DFT results

1. Sc3Ru2Ir (10-10) surface [P-3m1], 11.7-Å-thick slab: r²SCAN average nearest-neighbor distance 2.686 angstrom, separation of the film's two opposite outermost atomic planes 10.33 angstrom, shortest interatomic distance d_min 2.584 angstrom
2. Au8Ge (110) surface [I4/mmm], 12.3-Å-thick slab: HSE03 density of states N(E) averaged over approximately EF ± 0.2 eV 0.238 states/eV per atom
3. YScO3 [R-3], neutral F interstitial, 40-atom cell: LC-ωPBE (remark: doubtful) calculated largest energy gap near the Fermi level 8.486 eV; vs measured: YScO3 (amorphous): band gap = 6.0 eV (film)
4. Ba2ThCu2S5 [C2/m], Zn substituting for Cu, 1 in 6: r²SCAN lattice constant a 13.68 angstrom, lattice constant b 4.108 angstrom, c-axis lattice parameter 9.464 angstrom, avg. dopant–NN distance (4 neighbors) 2.356 angstrom, lattice volume change on a per-atom basis -0.103 %
5. MnCo2Ge [Fm-3m], beryllium atom occupying a manganese lattice site, 1/8 substitution: GGA-PBEsol density of states N(E) averaged over approximately EF ± 0.4 eV 0.426 states/eV per atom, spin polarization P close to the Fermi level 57.85 %, total spin moment per cell 35.02 Bohr magnetons, largest on-site spin moment 2.941 Bohr magnetons
6. ReMo2WB8 [Pm]: LAK density of states N(E) averaged over approximately EF ± 0.4 eV 0.236 states/eV per atom
7. CaMnSb2 [P4/nmm], neutral missing antimony atom (8-fold site), 32-atom supercell: PBEsol+DMFT (remark: not the ground state) largest paramagnetic-state d-shell local moment at long times 3.913 Bohr magnetons, largest instantaneous d-shell moment m_inst 3.997 Bohr magnetons
8. Sc3Pd2 [P4/mmm]: SevenNet-0 (machine-learned potential) GH 13.93 GPa, Hill-averaged Young's modulus 39.58 GPa, second-order elastic constant C11 98.74 GPa, second-order elastic constant C12 75.56 GPa, second-order elastic constant C13 78.25 GPa, second-order elastic constant C33 89.22 GPa
9. LaRhSb2 [C2/m], neutral missing lanthanum atom, 32-atom supercell: TM density of states N(E) averaged over approximately EF ± 0.4 eV 0.687 states/eV per atom
10. ordered PbS0.25Te0.5Se0.25 [C2/m]: PET-OMAD-S (machine-learned potential) V/N 30 Å³/atom
11. Hf4Fe (100) surface [I4/m], 7.7-Å-thick slab: HISS net magnetization 0.2 μB/atom
12. Nb6InS8 [P3], selenium atom occupying a sulfur lattice site (site 4 of 4), 12.5% Se doping: LDA density of states N(E) averaged over approximately EF ± 0.4 eV 0.369 states/eV per atom
13. Sr4GeTeI2 [P2/m], neutral Ge-on-I antisite (site 1 of 2), 32-atom cell: r²SCAN (remark: doubtful: the moment doesn't fit the electron count, so bands are partly filled on this k-mesh) total spin moment per cell 2 Bohr magnetons, largest on-site spin moment 0.683 Bohr magnetons
14. SrMgZn2F8 [Cmmm]: HISS calculated bandgap 8.4 eV
15. Cu2Ni5 [C2/m]: GGA-PBEsol spin polarization P close to the Fermi level -46.84 %, largest on-site spin moment 0.514 Bohr magnetons
16. Sc2IrPt [P4/mmm]: GGA-PBEsol lowest optical-branch frequency at the BZ center (negative for an imaginary mode) 84.59 cm^-1
17. V6Fe7 (10-11) surface [R-3m], 3.9-Å-thick slab: r²SCAN+rVV10 (remark: doubtful) density of states N(E) averaged over approximately EF ± 0.2 eV 0.757 states/eV per atom, spin polarization P close to the Fermi level -17.76 %, largest on-site spin moment 3.087 Bohr magnetons
18. ordered W0.6Mo0.4S1.2Se0.8 [Cm], nanosheet, N = 2 layers: HSE06+D3(BJ) calculated bandgap 1.8 eV
19. Ti2AlC MAX phase [P63/mmc], Si substituting for Ti, 1 in 16: vdW-DF3-opt1 density of states N(E) averaged over approximately EF ± 0.4 eV 0.415 states/eV per atom
20. zirconium germanate [P4/nbm]: GGA-PBEsol mean high-frequency relative permittivity 5.130, directionally averaged long-wavelength refractive index 2.265, linear birefringence (e-ray index minus o-ray index) 0.009
21. AuAg2Sn2 [I4mm]: r²SCAN volumetric mass density 10.07 g/cm³, average nearest-neighbor distance 2.904 angstrom, mean separation ⟨d⟩ between tin and its 10 closest neighbors 3.225 angstrom
22. Ta2WCo5 [Pmmm]: MS-B86bl calculated bandgap 0.0 eV
23. BaPb3Ca4Te8 [I4/mmm]: WC (remark: doubtful: it includes the strain energy of another functional's geometry) E_f -1.2 eV/atom
24. ordered CsKTe0.25Se0.75 [I4mm]: HSE06 excess enthalpy over a mechanical mixture of P4/nmm CsKSe and P4/nmm CsKTe 6.238 meV atom⁻¹
25. Co8Ge [I4/mmm], neutral hydrogen interstitial defect, 27-atom supercell, Co-rich conditions: GGA-PBEsol formation enthalpy -0.1 eV
26. Na4AgI5 [R-3m]: PET-OMat-S (machine-learned potential) lowest optical-branch frequency at the BZ center (negative for an imaginary mode) 21.34 cm^-1
27. Pt2BiSbAs2 [P2_1]: TPSS (remark: doubtful: it includes the strain energy of another functional's geometry) E_f -0.4 eV/atom
28. Sc3S4 [Cmmm], Bi substituting for Sc (site 2 of 2), 1 in 12: MACE-MPA-0 (machine-learned potential) substitution energy E_sub 4.7 eV
29. ditantalum silicide [I4/mcm], palladium atom occupying a silicon lattice site, 1/8 substitution: GGA-PBEsol substitution energy E_sub 1.3 eV
30. PtSeS [P3m1]: rMS-RPBEl (remark: doubtful: it includes the strain energy of another functional's geometry) excess enthalpy over a mechanical mixture of P-3m1 PtSe2 and P-3m1 PtS2 14.43 meV atom⁻¹
31. Ca2RhIr3Sn4 [P-4m2], neutral missing iridium atom (4-fold site), vs. pure elements, 30 atoms/cell: LDA (remark: doubtful: it includes the strain energy of another functional's geometry) formation enthalpy 0.6 eV
32. Y3RhAl3Sn2 [P31m], neutral yttrium self-interstitial, 27-atom supercell: r²SCAN max. displacement of host atoms 2.913 angstrom